| compound | space group | theory | remark | result |
|---|---|---|---|---|
| SrPdSn4 | Cmcm | DFT (r2SCAN) | - | real dielectric function ε1(633 nm) -16; dielectric loss factor ε″ at 633 nm wavelength 21 |
| Tl2ZnCl2F2 | C2/m | r2SCAN+rVV10 | - | hull distance 36 meV atom⁻¹; energy of cohesion 3.32 eV atom⁻¹; density ρ 6.51 g cm⁻³; energy of formation including the spin-orbit interaction -1.728 eV atom⁻¹ |
| La2PbTe | P4/mmm | r2SCAN+rVV10 | - | shortest La–Pb bond length 3.26 angstrom; shortest La–Te bond length 3.26 angstrom |
| CuHAsO4·H2O | P-1 | r2SCAN+U+rVV10 | - | maximum spin moment within an atomic sphere 0.76 Bohr magnetons |
| CeNi4PdH7 | F-43m | DFT (r2SCAN) | - | ΔHf -0.3 eV atom⁻¹ |
| Ta5Ru4Rh | P4/mmm | DFT (r2SCAN) | - | mean Ta Bader volume 13.6 Å³; mean Ru Bader volume 17.8 Å³; mean Rh Bader volume 18.6 Å³ |
| CoRh2Al4 | P4/mmm | DFT (r2SCAN) | metallic, and in good metals electrons carry most of the heat | K/μ 2.16; longitudinal sound velocity 6.43 km/s; transverse elastic wave velocity vt 3.44 km/s; average speed of sound 3.84 km/s; θD 473 K; minimal lattice thermal conductivity (k_min) 1.3 W m⁻¹ K⁻¹ |
| YSc5Mg6 | Immm | DFT (r2SCAN) | - | incompressibility 50 GPa |